Computed values

Crystal; Symmetry; Case; Method; Remark; Energy quantum of the softest of the three localised fluorine vibrations with the host held fixed [meV]; Second-lowest of the three local vibrational mode energies of F (host atoms fixed) [meV]; Highest F vibrational frequency ħω in the rigid-lattice approximation [meV]
Ti2AlC; P63/mmc; F migration by the interstitial mechanism, at the highest saddle for diffusion in three dimensions, F next to 6 Ti, host C displaced off the lattice sites; r2SCAN meta-GGA; -; 32; 41; 45
vanadium metal; Im-3m; fluorine interstitial defect, most favorable position, F 6-fold coordinated by V; r2SCAN meta-GGA; run without spin, though r2SCAN would give the crystal moments; 35; 35; 71